First-principles data

NASICON-type CaHf4(PO4)6
functional: DFT-r2SCAN
electron effective mass: 10.00 m0

hexagonal SrMn2Pt3 (P6/mmm)
functional: DFT-r2SCAN
modulus of elasticity in shear: 58.6 GPa
elastic modulus (E): 151 GPa
Poisson's ratio σ: 0.29
calculated density: 11.5 g/cm^3
bulk modulus B: 119 GPa
universal elastic anisotropy (AU): 0.08